We ran DFT (r2SCAN) on Cd<sub>2</sub>Lu (P6/mmm, hexagonal) and found that its calculated density is 9.60 g/cc, its energy relative to competing phases is -16 meV atom⁻¹, its atomisation energy per atom is 2.45 eV/atom and its density of states at the Fermi energy is 0.57 per eV per atom.